compound & system & method & remark & shortest Ir-Ir bond length at the adsorbate/surface interface [Å] & length of the Ir–F bond in the adsorbed state [Å] \\
\hline
IrF adsorbed on the Ir(211) surface precovered with 7.3 × 10^14 CO/cm² & simulation cell of 1.09 nm² in the surface plane & rev-vdW-DF2 & the layer rearranges into a higher form than its reference, and a lower one may exist; the layer has a lower arrangement that the search missed & 2.57 & 1.89 \\